Ta2NbW3C6 (Cm), neutral W vacancy (site 2 of 3), 24-atom cell, from the pure elements by r2SCAN => ΔE_f 4.76 eV
ordered Ga₀.₂₅Al₀.₇₅As₀.₆₂₅Sb₀.₃₇₅ (No. 8), neutral point defect V_Sb (site 2 of 3), 48-atom cell, from the pure elements by LDA (remark: doubtful: it includes the strain energy of another functional's geometry) => ΔE_f 2.79 eV
YbCoIn₅ (No. 123), neutral point defect V_In (11-fold site), 28-atom cell, from the pure elements by r2SCAN => ΔE_f 1.32 eV
RbTi₅Se₈ (No. 12), neutral point defect Tiᵢ, 28-atom cell, from the pure elements by MACE-MPA-0 (machine-learned potential) => ΔE_f -0.05 eV
WMoRuNi (No. 47), neutral point defect W_Ni, 32-atom cell, from the pure elements by N12 (remark: doubtful: it includes the strain energy of another functional's geometry) => ΔE_f 1.48 eV
Ti₂Ta₂CoAl₇ (No. 44), neutral point defect Hᵢ, 24-atom cell, from the pure elements by r2SCAN => ΔE_f 0.20 eV
Ti5Pt4Pd (P4/mmm), neutral Pd-on-Pt antisite (site 1 of 2), 40-atom cell, from the pure elements by r2SCAN => ΔE_f 0.82 eV
CdHg₃Zn₂Te₆ (No. 6), neutral point defect V_Hg (site 2 of 3), 24-atom cell, from the pure elements by PBEsol => ΔE_f 1.46 eV